Simulation summary

GaAs(100)-(2×2), ending in As dimers with one H each, band of the As-H stretch of AsH bonded to As and two Ga (4 modes per cell), 1.3 nm² cell; DFT (PBEsol); harmonic vibrational frequency (intensity-weighted average): 2109 cm⁻¹
α-cristobalite SiO₂(101) with mixed OSiMe3/OH termination (2.4 and 2.4 nm⁻², respectively), etch step (*O)Si(CH3)3 + HI(g) → (*O)SiI(CH3)2 + CH4(g) (HI replacing CH3), 1.63 nm² cell; ωB97M-V//r2SCAN+rVV10 (remark: r2SCAN+rVV10 missed its lab check on barriers); intrinsic activation energy (relative to the adsorbed reactant): 1.37 eV; relative energy of the transition state, with the separated reactants as zero: 1.18 eV; transition-state energy relative to the adsorbed products: 2.41 eV; overall barrier including desorption (largest rise from any state to a later one): 1.37 eV
clean Si0.5Ge0.5(001)-2×1, reaction Si2H6(g) → Si2H5* + H* (dissociative adsorption) at the two atoms of one dimer (bare Si and bare Si), 2.46 nm² cell; RPBE//r2SCAN+rVV10 (remark: r2SCAN+rVV10 missed its lab check on barriers; one random arrangement of the alloy); activation barrier from the adsorbed state: 0.14 eV; ΔE‡ measured from the infinitely separated reactants: 0.32 eV; reverse barrier: 1.85 eV; overall activation energy, largest rise from any state to a later one: 0.32 eV
CH₃CCH* → CH₂CCH* + H* on Rh(211); harmonic transition-state theory on r2SCAN+rVV10//rev-vdW-DF2 (remark: the same calculation in rev-vdW-DF2 missed its lab check on barriers; the slab's lower magnetic state isn't used); log10 k_f(200 °C) in s⁻¹: 7.9; log10 k_f(300 °C) in s⁻¹: 8.7; log10 k_f(400 °C) in s⁻¹: 9.3; log10 of the reverse rate constant in s⁻¹ at 300 °C, per site at unit coverages: 6.7; log₁₀ of the surface reaction probability per collision from the gas phase at 300 °C: 0.0
amorphous InGaZnO₄ with 6.9 OH groups/nm², C atom (in a molecule with no bond to the surface; bonded to 3 H and Si; one of 6 alike) of intact adsorbed SiMe3(NHSiMe3), coverage 0.86 per nm²; r2SCAN+rVV10 (remark: one small patch, and a learned potential made the glass; the surface is metastable, as it has a lower form); internuclear distance of the carbon-hydrogen bond: 1.09 Å; internuclear distance of the carbon-silicon bond: 1.87 Å; z − z(top heavy atom of the adsorbate-free surface): 3.4 Å
the reaction BN* → B* + N* on Si-terminated C54-TiSi2(111); RPBE//rev-vdW-DF2 (remark: the surface itself rearranges; the barrier may be too low, as DFT didn't follow the whole path); transition-state energy relative to the adsorbed reactant: 1.35 eV
Ir (#225), in compression along [111], other stresses relaxed; DFT (r2SCAN) (remark: past the first instability in r2SCAN); lateral strain normal to both the load axis and [1-10] at 10% axial compression: 3.3 %; lateral strain normal to both the load axis and [1-10] at 12% axial compression: 4.5 %; lateral strain normal to both the load axis and [1-10] at 14% axial compression: 6.2 %; lateral strain normal to both the load axis and [1-10] at 14.5% axial compression: 6.7 %; lateral strain normal to both the load axis and [1-10] at 16% axial compression: 8.3 %; lateral strain normal to both the load axis and [1-10] at 18% axial compression: 14.1 %
unsupported 5-cation-layer HfO₂ (111) slab cleaved from the monoclinic P21/c phase, at -1.5% biaxial strain, bare; r2SCAN+rVV10 (remark: not checked against measurements); effective coordination number (ECoN) of cation layer 1, counted from the surface (average of the two surfaces): 5.6; effective coordination number (ECoN) of cation layer 2, counted from the surface (average of the two surfaces): 6.7; effective coordination number (ECoN) of cation layer 3, counted from the surface (average of the two surfaces): 6.7